First-principles data

Formula; Method; Remark; Computed band gap including tail states [eV]
amorphous In-Ga-Zn oxide (In:Ga:Zn = 4:1:1); HSE; "a learned potential made the glass; this method's gaps are too narrow, to judge by measurements; larger cells give narrower gaps"; 2.21
In-Ga-Zn-O in the amorphous phase, cation composition In:Ga:Zn = 1:3:2; DD-RSH-CAM (Thomas-Fermi range); "a learned potential made the glass; this method's gaps are too wide, to judge by measurements; larger cells give narrower gaps"; 4.75